Mo4SeTe7 (Pm) was studied in PBE+D3(BJ), where its electronic density of states near the Fermi level (within about 0.4 eV) equals 0.369 states/eV per atom.